Simulation summary

- pristine iridium (111) substrate, F atom (in FN; bonded to N) of reacted NF3 (split into FN (on Ir) and 2 × F (on Ir)), coverage 0.98 per nm²: RPBE ΔSCF on r2SCAN+rVV10 geometries (remark: its lab check passed, but had no case like this; other products may be lower) F 1s binding energy (referenced to the Fermi level, calibrated to one measured line) 684.07 eV